Task: estimate the HSE06 result for substitutional Ga on the Al site neighboring substitutional La on the Al site in α-Al₂O₃ (charge +1, spin 1/2, about C1 symmetry, nucleus: Al with 6 O at 1.83 to 1.95 Å, 1.92 Å from the atom with the most spin) (remark: the isotropic part lacks core polarization).
Answer: principal ²⁷Al hyperfine coupling of smallest magnitude -8.88 MHz, principal ²⁷Al hyperfine coupling of second-largest magnitude -15.0 MHz and principal ²⁷Al hyperfine coupling of largest magnitude -15.2 MHz

Q: What does HSE06 on r2SCAN geometries give for an H atom (neighbours In at 1.84 Å (which has 5 O), Ga at 1.89 Å (5 O); nearest O at 2.35 and 2.48 Å) at interstitial H (charge -1; as H on metal; nearest metals In at 1.8 Å, Ga at 1.9 Å, Ga at 2.7 Å, Ga at 3.2 Å and In at 3.2 Å) in amorphous InGaZnO_x (In/Ga/Zn molar ratio 2/1/1) (remark: such values missed their lab check, which had only other elements; a learned potential made the glass; the structure isn't a minimum in HSE06; usually not the lowest form at this charge; includes a lasting rearrangement of the glass)?
A: The ²H quadrupole coupling C_Q (eQV_zz/h) is 0.062 MHz and the EFG asymmetry parameter η is 0.25.

Q: What does LAK on r2SCAN geometries give for a Ga atom (bonded to 4 O; to 5 O without the defect; 2.18 Å from the defect) at an O vacancy (charge 0; the missing O was bonded to 2 In and 1 Ga; nearest metals In at 1.9 Å, In at 2.1 Å, Ga at 2.2 Å, In at 3.6 Å and In at 3.6 Å) in amorphous In-Ga-O with In:Ga = 2:1 (remark: such values missed their lab check; a learned potential made the glass; it may ionize in a larger cell)?
A: The ⁷¹Ga QCC (C_Q) is 21.5 MHz.

Task: estimate the r2SCAN+rVV10//rev-vdW-DF2 result for the reaction Ir(MeCp)(cod)* → Ir(MeCp)* + cod* on Ir(211) precovered with 5.5 H per nm² (1.82 nm² cell, cod: 1,5-cyclooctadiene) (remark: the same calculation in rev-vdW-DF2 missed its lab check on clean surfaces' barriers; an adsorbate's ring lies on the surface, and has nearly left its metal; the barrier may be far too high, as the path may not begin at the reactant's lowest pose; a lower path may have been missed).
Answer: transition-state energy relative to the adsorbed reactant 0.77 eV